Compound	Symmetry	Case	Theory	Remark	Result
Ba2GeP2	P21/c	(001) surface plane, Ge-terminated, with Ba beneath, from the bulk band edges	HSE	-	electron affinity (EA) 2.31 eV
In3AsTe3	Cm	-	r2SCAN+rVV10	-	volume 33.5 A^3/atom
Ca3AsN	Pnma	Ca monovacancy (VCa), on the 8d position, fractional coordinates 0.22, 0.02, 0.72	r2SCAN with HSE06 band edges	further charges may be stable	zero-phonon line (ZPL) for electron capture at q = -1 1.52 eV
Mg2CdO3	P-3m1	O vacancy, site 2d at 1/3 2/3 0.81	r2SCAN with HSE06 band edges	further charges may be stable	(2+/1+) double donor level above the valence band 2.08 eV; (2+/1+) double donor level below the conduction band 1.57 eV; (1+/0) donor level above the valence band 2.39 eV; donor ionization energy (1+/0) 1.26 eV
IGZO	P2/m	H–vacancy complex (H_{i}–V_{In}), compositionally ordered alloy	r²SCAN	the host may rearrange around v_In–H_i(+1)	(1+/1-) transition level above the valence band -0.02 eV
HgZnSe2	Pna21	Se-on-Hg antisite defect (SeHg)	r2SCAN+rVV10 with HSE06 band edges	-	zero-phonon line (ZPL) for electron capture at q = +1 0.85 eV; lattice relaxation energy for electron capture by the +1 charge state 0.44 eV; mean phonon energy of the q → q − 1 electron-capture transition with q = +1 18 meV; lower bound on the HR factor for electron capture at charge +1 24.0; classical electron capture barrier ΔEb (initial charge +1) 0.10 eV; free-to-bound emission peak (radiative electron capture, initial q = +1) 0.41 eV
ZrRh	Cmcm	(010) surface plane, Zr-terminated, with Rh beneath	r²SCAN	-	surface energy per unit area 1.76 J m-2
lithium ozonide	Imm2	(130) surface plane, O-terminated, with LiO beneath	r²SCAN	-	surface energy per unit area 0.35 J m-2
LaMg3Bi3	R-3	Al on Mg's site	r2SCAN+rVV10 with HSE06 band edges	further charges may be stable	unpaired-electron count n_unp at a net charge of +1 0.00; unpaired-electron count n_unp at a net charge of 0 1
TixZr1−xO2 (x = 0.875)	Pbca	random solid solution	HSE	-	theoretical bandgap energy 3.99 eV
Cu2Al2TeSe3	C2	(110) surface plane, Te-terminated, with Al beneath, from the bulk band edges	HSE	-	electron affinity (EA) 3.69 eV
rhombohedral perovskite lanthanum aluminate	-	H–Sr complex (H_{i}–Sr_{La})	HSE	-	complex binding energy (energy released on pairing) for neutral defects 5.36 eV